Simulation summary

We ran LAK on r2SCAN geometries on Mo-doped β-Ga2O3 (C2/m, 4.17% of Ga sites substituted, 1.6×10²¹ cm⁻³) (r2SCAN cell dimensions of the dopant-free crystal, periodic neutral dopants on 6-coordinate sites with O ligands, spin-orbit effects excluded) (remark: not checked against measurements) and found that its mean energy of the minority-spin Mo d level in the conduction band (above the valence band edge) is 5.81 eV, its bottom of the minority-spin Mo d level in the conduction band (above the valence band edge) is 5.47 eV, its top of the minority-spin Mo d level in the conduction band (above the valence band edge) is 6.11 eV, its electron filling of the minority-spin molybdenum d level within the conduction band is 0.0 % and its share on Mo of the minority-spin Mo d level in the conduction band is 71 %.
When monoclinic Ga2O3 (β phase, C2/m) with a substitutional Mo density of 6.3×10²⁰/cm³ (1.67% of the Ga lattice sites) (r2SCAN cell dimensions of the dopant-free crystal, periodic neutral dopants on 6-coordinate sites with O ligands, spin-orbit effects excluded) is calculated with TASK on r2SCAN geometries (remark: not checked against measurements), the mean energy of the minority-spin Mo d level in the conduction band (above the valence band edge) is 6.42 eV, the bottom of the minority-spin Mo d level in the conduction band (above the valence band edge) is 6.16 eV, the top of the minority-spin Mo d level in the conduction band (above the valence band edge) is 6.69 eV, the electron filling of the minority-spin molybdenum d level within the conduction band is 0.0 % and the share on Mo of the minority-spin Mo d level in the conduction band is 61 %.